- insertion reaction NbF<sub>5</sub> + SiH<sub>2</sub> → Nb(SiH<sub>2</sub>F)F<sub>4</sub> in the gas phase: ωB97M-V//ωB97X-D3(BJ) (remark: this method missed its lab check on transition metals' reaction enthalpies) ΔH<sub>rxn</sub> at 298 K -186.2 kJ/mol, Δ<sub>r</sub>G(100 °C, 1 bar) -134.1 kJ/mol, Δ<sub>r</sub>G(200 °C, 1 bar) -119.7 kJ/mol, Δ<sub>r</sub>G(300 °C, 1 bar) -105.4 kJ/mol, Δ<sub>r</sub>G(400 °C, 1 bar) -91.2 kJ/mol
- the gas-phase reaction SiHBr3 → SiBr2 + HBr: RPBE//PBE0-D3(BJ) (remark: not checked against measurements) enthalpy of reaction at 298 K 177.8 kJ/mol
- gas-phase reaction HfI4 + SiF(OH)(OSiH3)2 → Hf(OSiF(OSiH3)2)I3 + HI, second reactant: a molecular model of a silanol beside a fluoride; surface modeled: silica: r2SCAN-D4//ωB97X-D3(BJ) (remark: not checked against measurements) ΔH<sub>rxn</sub> at 298 K -27.6 kJ/mol
- gas-phase reaction RuCp(allyl)(CO) + H2 → RuCpH(CO) + propene: ωB97M-V//PBE0-D3(BJ) (remark: not checked against measurements) enthalpy of reaction at 298 K 124.8 kJ/mol, Gibbs energy change on reaction at 298 K and 1 bar 99 kJ/mol, Gibbs energy change on reaction at 500 K and 1 bar 82 kJ/mol, Gibbs energy change on reaction at 700 K and 1 bar 67 kJ/mol
- gas-phase reaction Ir(MeCp)(chd) → Ir(MeCp) + chd, chd: 1,3-cyclohexadiene: r2SCAN+rVV10//PBE0-D3(BJ) (remark: not checked against measurements) enthalpy of reaction at 298 K 457.6 kJ/mol
- the gas-phase abstraction SiH2(CH3)2 + OH → SiH(CH3)2 + H2O: PBE0-D3(BJ)//ωB97X-D3(BJ) ΔH<sub>rxn</sub> at 298 K -106.1 kJ/mol
- gas-phase reaction SiI3OCH(CH2N(CH3)2)(CH3) → SiI3OC(CH2)(CH3) + HN(CH3)2: ωB97M(2)//PBE0-D3(BJ) (remark: not checked against measurements) enthalpy of reaction at 298 K 82.5 kJ/mol
- the gas-phase reaction CH3Cl → CH3 + Cl: r2SCAN+rVV10//PBE0-D3(BJ) enthalpy of reaction at 298 K 335.9 kJ/mol
- gas-phase reaction Hf(CH3O)(MeCp)2(CH3) + cyclo[CH2SiH2CH2SiH2] → Hf(CH2SiH2CH2SiH2CH3)(CH3O)(MeCp)2, second reactant: a molecular model of a carbosilane ring of two Si; surface modeled: a low-k organosilicate: PBE0-D3(BJ)//ωB97X-D3(BJ) (remark: not checked against measurements) ΔH<sub>rxn</sub> at 298 K -109.7 kJ/mol
- gas-phase reaction cyclo[CH(SiI3)CHCHCHCH] → cyclo[CHCHCHCHCHI] + SiI2: rev-vdW-DF2//PBE0-D3(BJ) (remark: not checked against measurements) enthalpy of reaction at 298 K 244.0 kJ/mol
- gas-phase reaction MoF6 + cyclo[CH2SiH2CH2SiH2] → Mo(CH2SiH2CH2SiH2F)F5, second reactant: a molecular model of a carbosilane ring of two Si; surface modeled: a low-k organosilicate: r2SCAN-D4//ωB97X-D3(BJ) (remark: not checked against measurements) ΔH<sub>rxn</sub> at 298 K -92.9 kJ/mol
- the gas-phase silylation RuCl4 + SiH4 → Ru(SiH3)Cl3 + HCl: PBE0-D3(BJ)//ωB97X-D3(BJ) (remark: not checked against measurements; a ground state's spin is unsure; a species has a lower, rearranged form) ΔH<sub>rxn</sub> at 298 K -50.4 kJ/mol
- gas-phase reaction SbH2(OEt) → SbH + EtOH: ωB97M(2)//PBE0-D3(BJ) (remark: not checked against measurements) enthalpy of reaction at 298 K 102.3 kJ/mol
- gas-phase reaction Al(CH3CH(CH3)O)I2 → Al(CH3CHO)I2 + CH3: ωB97M(2)//PBE0-D3(BJ) (remark: not checked against measurements) enthalpy of reaction at 298 K 374.3 kJ/mol
- the gas-phase reaction SiMe3(NC4H8) + NH3 → SiMe3(NH2) + pyrrolidine, NC4H8: pyrrolidino: r2SCAN-D4//PBE0-D3(BJ) (remark: not checked against measurements) enthalpy of reaction at 298 K 6.8 kJ/mol
- gas-phase reaction SiH4 → SiH3 + H: rev-vdW-DF2//PBE0-D3(BJ) (remark: not checked against measurements) enthalpy of reaction at 298 K 376.4 kJ/mol
- gas-phase reaction ZnMe(StBu) → ZnMe(SH) + Me2C=CH2: PBE0-D3(BJ) (remark: not checked against measurements) enthalpy of reaction at 298 K 70.5 kJ/mol, reaction entropy at a temperature of 298 K and a pressure of 1 bar 179 J/(mol K)
- the gas-phase oxidative addition MoCl4 + H2 → MoH2Cl4: PBE0-D3(BJ)//ωB97X-D3(BJ) (remark: the same calculation in ωB97M-V missed its lab check on transition metals' reaction enthalpies) ΔH<sub>rxn</sub> at 298 K 145.0 kJ/mol
- the gas-phase reaction Nb(OiPr)5 → Nb(OH)(OiPr)4 + propene: ωB97M-V//PBE0-D3(BJ) (remark: not checked against measurements) enthalpy of reaction at 298 K 68.3 kJ/mol, Gibbs energy change on reaction at 298 K and 1 bar 15 kJ/mol, Gibbs energy change on reaction at 500 K and 1 bar -24 kJ/mol, Gibbs energy change on reaction at 700 K and 1 bar -63 kJ/mol
- gas-phase reaction Al(iPr-amd)(C2H5)2 → Al(CH3CH(CH3)NC(CH3)NCHCH3)(C2H5)2 + CH3, iPr-amd: N,N'-diisopropylacetamidinate: RPBE//PBE0-D3(BJ) (remark: not checked against measurements) enthalpy of reaction at 298 K 258.3 kJ/mol
- gas-phase reaction HfCpCl3 + cyclo[NHSiH2NHSiH2] → Hf(NHSiH2NHSiH2(cyclo[CHCHCHCHCH]))Cl3, second reactant: a molecular model of a silazane ring of two Si; surface modeled: silicon nitride: PBE0-D3(BJ)//ωB97X-D3(BJ) (remark: not checked against measurements; the new group bends back onto the metal, which a surface may not allow; a structure keeps a stray imaginary mode) ΔH<sub>rxn</sub> at 298 K -26.7 kJ/mol
- gas-phase reaction Ru(chd)(CO)2 + Si(CH3)(OSiH3)3 → Ru(Si(OSiH3)3)(CH3)(chd)(CO)2, second reactant: a molecular model of a methyl; surface modeled: a low-k organosilicate; chd: 1,3-cyclohexadiene: PW6B95-D3(BJ)//ωB97X-D3(BJ) (remark: not checked against measurements) ΔH<sub>rxn</sub> at 298 K 0.2 kJ/mol
- gas-phase formation of Ta(SiHCl<sub>2</sub>)I<sub>4</sub> and HI from TaI<sub>5</sub> and SiH<sub>2</sub>Cl<sub>2</sub> by silylation: r2SCAN-D4//ωB97X-D3(BJ) (remark: not checked against measurements) ΔH<sub>rxn</sub> at 298 K 98.0 kJ/mol
- gas-phase oxidative addition RhCp + H2 → RhH2Cp: PW6B95-D3(BJ)//ωB97X-D3(BJ) (remark: the same calculation in ωB97M-V missed its lab check on transition metals' reaction enthalpies) ΔH<sub>rxn</sub> at 298 K -101.7 kJ/mol